First-principles data

Q: What does DFT (r2SCAN) give for RbNdNb$_{2}$O$_{6}$ in P1 (no spin) (remark: 4f levels left out)?
A: The calculated E$_{g}$ is 0.0 eV.

Task: estimate the DFT (r2SCAN) result for MgPo in F$\bar{4}$3m.
Answer: calculated E$_{g}$ 1.7 eV

Task: estimate the DFT (r2SCAN) result for SrMn$_{2}$PtTe$_{6}$ in P1.
Answer: average volume per atom 31 Å³ per atom

Task: estimate the DFT (r2SCAN) result for Ga2N in P2221.
Answer: average volume per atom 14 Å³ per atom

Task: estimate the r²SCAN+U result for Ba2ZrMoO6 in P4/mmm (remark: the magnetic order is undecided).
Answer: largest atom-resolved magnetic moment 1.17 μB, magnetic polarization J 0.00 T and Fermi-level spin polarization magnitude 0.00 %

Task: estimate the r²SCAN+rVV10 result for Bi$_{2}$Ga$_{4}$O$_{8}$(O$_{2}$) in P2$_{1}$/c.
Answer: calculated density 7.12 g/cc, decomposition energy ΔE$_{d}$ (compound minus competing phases) 45 meV per atom and cohesive energy E$_{c}$ 4.59 eV atom⁻¹

Q: What does r²SCAN+U give for Li8Mn3Ti4O15 in Cmc21?
A: The magnetic moment is 0.0 μB/atom.

Task: estimate the DFT (r2SCAN) result for CuNiF7 in C2/c.
Answer: largest atom-resolved magnetic moment 1.15 μB, magnetic polarization J 0.00 T and energy change from FM to the most stable non-FM ordering -31 meV per magnetic atom

Task: estimate the DFT (r2SCAN) result for LaCoGa$_{6}$ in P4/mmm.
Answer: formation energy from the elements -0.4 eV atom⁻¹

Q: What does DFT (r2SCAN) give for Ga$_{2}$SiO$_{5}$ in Pnma?
A: The calculated E$_{g}$ is 4.2 eV.

Q: What does DFT (r2SCAN) give for AcCrGe$_{3}$ in P6$_{3}$/mmc?
A: The calculated density is 7.81 g/cc, the decomposition energy ΔE$_{d}$ (compound minus competing phases) is -4 meV per atom, the cohesive energy E$_{c}$ is 4.16 eV atom⁻¹ and the total DOS at the Fermi energy is 0.33 per eV per atom.

Q: What does DFT (r2SCAN) give for Zr3Co2Pd2Sn3 in I-4m2?
A: The formation energy from the elements is -0.6 eV atom⁻¹.

Q: What does DFT (r2SCAN) give for the (100) GdN surface in Fm$\bar{3}$m?
A: The surface energy γ is 1.0 J/m2.

Task: estimate the r²SCAN+rVV10 result for MgZn2Te3 in P31.
Answer: magnetic moment 0.0 μB/atom

Task: estimate the r²SCAN+U result for V2O3 in Pbca.
Answer: largest atom-resolved magnetic moment 1.56 μB, magnetic polarization J 0.00 T and energy change from FM to the most stable non-FM ordering -10 meV per magnetic atom
In the lab, V2O3 (monoclinic, C2/c) shows an ordered moment of 1.2 μB (for V, antiferromagnetic phase).

Task: estimate the hybrid DFT (HSE06) result for Na2SnRuO6 in P2_1/c.
Answer: calculated E$_{g}$ 0.8 eV

Q: What does DFT (PBEsol) give for V3Co9Si4 in Pm-3m?
A: The modulus of elasticity in shear is 54 GPa and the tensile modulus is 151 GPa.

Q: What does r²SCAN+rVV10 give for IrTaNbO$_{7}$ in Cm?
A: The largest atom-resolved magnetic moment is 0.25 μB, the magnetic polarization J is 0.01 T, the Fermi-level spin polarization magnitude is 25 % and the energy change from FM to the most stable non-FM ordering is -7 meV per magnetic atom.

Task: estimate the DFT (r2SCAN) result for the (011) ZnGe$_{4}$(NH$_{3}$)$_{2}$S$_{9}$ surface in I2$_{1}$2$_{1}$2$_{1}$ (remark: may be polar).
Answer: surface energy γ 0.1 J/m2

Task: estimate the DFT (r2SCAN) result for Ti$_{3}$Se in Pm$\bar{3}$n.
Answer: average volume per atom 16 Å³ per atom

Task: estimate the r²SCAN+rVV10 result for the (120) AlSI surface in Pca2$_{1}$.
Answer: surface energy γ 0.2 J/m2

Task: estimate the r²SCAN+rVV10 result for CuMgMnPtSe4 in P3m1.
Answer: largest atom-resolved magnetic moment 4.40 μB, magnetic polarization J 0.00 T, Fermi-level spin polarization magnitude 0.00 % and energy change from FM to the most stable non-FM ordering -159 meV per magnetic atom

Q: What does r²SCAN+rVV10 give for La2Ni2Se5 in Pbam?
A: The magnetic moment is 0.0 μB/atom.

Q: What does DFT (r2SCAN) give for Ti$_{3}$Cr$_{3}$GeSiSb in P$\bar{6}$?
A: The energy change from FM to the most stable non-FM ordering is 117 meV per magnetic atom.